r²SCAN gives SnAlCa (Pnma, no. 62) an ω<sub>p</sub> of 3.89 eV, a root-mean-square Fermi velocity of 6.28 ×10⁵ m/s, a ρλ of 21.9 ×10⁻¹⁶ Ω m², a lowest plasma frequency ω<sub>p</sub> of 3.03 eV, a Drude plasma energy (maximum over directions) of 4.51 eV and a resistivity–mean free path product along the best axis of 17.6 ×10⁻¹⁶ Ω m².
r²SCAN gives Sr3ZnSn3 (C2/m) an ω<sub>p</sub> of 1.30 eV, a root-mean-square Fermi velocity of 3.54 ×10⁵ m/s, a ρλ of 113 ×10⁻¹⁶ Ω m², a lowest plasma frequency ω<sub>p</sub> of 1.02 eV, a Drude plasma energy (maximum over directions) of 1.61 eV and a resistivity–mean free path product along the best axis of 80.4 ×10⁻¹⁶ Ω m².